{"compound": "Langmuir–Hinshelwood step MoO2Cl2* + Si(CH3)3* → MoO2Cl* + SiCl(CH3)3* on Mo(110)", "method": "r2SCAN+rVV10//rev-vdW-DF2", "remark": "the same calculation in rev-vdW-DF2 missed its lab check", "E_TS − E_IS, with the reactants adsorbed separately as the initial state [eV]": 2.55}
{"compound": "reaction Ir(acac)(CO)2* + H* → Ir(CO)2* + Hacac* on Ir(211)", "system": "Hacac: acetylacetone (enol), acac: acetylacetonate", "method": "r2SCAN+rVV10//rev-vdW-DF2", "remark": "the same calculation in rev-vdW-DF2 missed its lab check", "E_TS − E_IS, with the reactants adsorbed separately as the initial state [eV]": 2.19}
{"compound": "reaction Ti(CH3)* + H* → Ti* + CH4* on Si-terminated C54-TiSi2(111)", "method": "optB88-vdW//rev-vdW-DF2", "remark": "the same calculation in rev-vdW-DF2 missed its lab check; the saddle is only one stage's, and another may be higher; DFT didn't follow the whole path", "E_TS − E_IS, with the reactants adsorbed separately as the initial state [eV]": 0.43}
{"compound": "the reaction RuF5* + SiH3* → RuF4* + SiH3F* on Ru(0001)", "method": "RPBE//rev-vdW-DF2", "remark": "a lower path, on which other bonds change too, may exist; a reactant or product has no intact minimum; further bonds break past the saddle", "E_TS − E_IS, with the reactants adsorbed separately as the initial state [eV]": 1.15}
{"compound": "Ni(tmeda)Cl2 + Al(CH3)2 → Ni(tmeda)Cl + Al(CH3)2Cl with each species adsorbed on Al/Ni-terminated NiAl(110)", "system": "tmeda: tetramethylethylenediamine", "method": "optB88-vdW//rev-vdW-DF2", "remark": "the same calculation in rev-vdW-DF2 missed its lab check; only an estimate, as no saddle converged; further bonds break past the saddle; the top lies below the separated reactants or products", "E_TS − E_IS, with the reactants adsorbed separately as the initial state [eV]": -0.03}
{"compound": "conversion of MoO2(NH)Br2* and H* to MoO2(NH)Br* and HBr* on the mixed Mo–N termination of β-Mo2N(001)", "method": "rev-vdW-DF2", "remark": "this method missed its lab check; close to its periodic image, so may depend on the cell's size; only an estimate, as no saddle converged", "E_TS − E_IS, with the reactants adsorbed separately as the initial state [eV]": 1.61}
{"compound": "the reaction RhCl(CO)2* + AlH2* → Rh(CO)2* + AlH2Cl* on Rh(111)", "method": "rev-vdW-DF2", "remark": "this method missed its lab check; a bond is so stretched that an adsorbate may be little more than its pieces; the barrier may be far too high, as the path may not begin at the reactant's lowest pose; only an estimate, as no saddle converged; further bonds break past the saddle", "E_TS − E_IS, with the reactants adsorbed separately as the initial state [eV]": 0.53}
{"compound": "reaction Ni(iPr-amd)2* + H* → Ni(iPr-amd)* + HiPr-amd* on Ni-terminated δ-Ni2Si(100) (axes b < a < c)", "system": "HiPr-amd: N,N'-diisopropylacetamidine, iPr-amd: N,N'-diisopropylacetamidinate", "method": "r2SCAN+rVV10//rev-vdW-DF2", "remark": "the same calculation in rev-vdW-DF2 missed its lab check; only an estimate, as no saddle converged", "E_TS − E_IS, with the reactants adsorbed separately as the initial state [eV]": 1.45}
{"compound": "the reaction MoO2Cl2* + Si* → MoO2Cl* + SiCl* on Mo/Si-terminated tetragonal MoSi2(110)", "method": "optB88-vdW//rev-vdW-DF2", "remark": "the same calculation in rev-vdW-DF2 missed its lab check", "E_TS − E_IS, with the reactants adsorbed separately as the initial state [eV]": 0.93}
{"compound": "the reaction NH2* + O* → NH* + OH* on Pt(111)", "method": "RPBE//rev-vdW-DF2", "E_TS − E_IS, with the reactants adsorbed separately as the initial state [eV]": 0.94}
{"compound": "reaction NiCp(NO)* + H* → Ni(NO)* + CpH* on Si-terminated NiSi2(111)", "method": "RPBE//rev-vdW-DF2", "remark": "a much lower path may exist", "E_TS − E_IS, with the reactants adsorbed separately as the initial state [eV]": 1.39}
{"compound": "step in which adsorbed H2O and adsorbed Cl react to give adsorbed HCl and adsorbed OH on Co/Si-terminated CoSi2(110)", "method": "optB88-vdW//rev-vdW-DF2", "remark": "the same calculation in rev-vdW-DF2 missed its lab check", "E_TS − E_IS, with the reactants adsorbed separately as the initial state [eV]": 0.32}